orthorhombic Ti4BN2 (space group Cmcm, no. 63), nitrogen-site carbon (C_N), 1 in 12 by r2SCAN => electronic DOS in a window of about ±0.4 eV centered on the Fermi energy 0.448 states/eV per atom
CrCo5As (space group P4/mmm), neutral Cr-on-As antisite, 28-atom cell, from the pure elements by PET-OMat-S (machine-learned potential) => E_form 2.17 eV
Ti5Ge3N (space group P63/mcm), neutral Ti vacancy (8-fold site), 36-atom cell, from the pure elements by HSE06 (remark: doubtful: it includes the strain energy of another functional's geometry) => E_form 2.51 eV
tetragonal Ca6LaTe8 (space group I4/mmm, no. 139), neutral interstitial hydrogen (H_i), 30-atom cell by r2SCAN => electronic DOS in a window of about ±0.4 eV centered on the Fermi energy 0.314 states/eV per atom
monoclinic MgAl2GeN4 (space group Pm, no. 6), nitrogen-site sulfur (S_N) (next to 1 Al, 1 Ge and 2 Mg), 1 in 16 by r2SCAN => a-axis length 5.162 angstrom, b-axis length 3.188 angstrom, lattice parameter c 5.604 angstrom, average nearest-neighbor distance at the 4-coordinate dopant site 2.283 angstrom, change in average atomic volume 4.225 %
Cu2InFeSe4 (space group I-42m), (100) surface, 5.6 Å film by HSE06 => total magnetic moment per atom 0.38 μ_B/atom
BaLaPd2Ga2, (11-20)-cut slab, about 9 Å thick, with Sn for the outermost Ga by HSE06 => calculated bandgap 0.00 eV
tetragonal BaAu2Ga2 (space group P4/nmm, no. 129) by r2SCAN => a-axis length 4.689 angstrom, lattice parameter c 10.38 angstrom
hexagonal Ba4Ta2O9 (space group P6_3/m, no. 176), tantalum-site tin (Sn_Ta), 1 in 4 by optB86b-vdW => net spin magnetic moment per cell 1.001 μ_B, maximum site-projected spin moment 0.154 μ_B
monoclinic BaScCuSe3(010) (space group P2_1/m, no. 11), 8.0 Å film by r2SCAN => conduction band minimum below the vacuum level 2.95 eV
monoclinic Sc4BiAs2 (space group P2_1/m, no. 11), neutral scandium vacancy (V_Sc) (3-fold site), 28-atom cell, from the pure elements by r2SCAN => E_form 2.34 eV
MgSc3Ir2 (space group P4/mmm) by mBEEF => electronic DOS in a window of about ±0.2 eV centered on the Fermi energy 0.399 states/eV per atom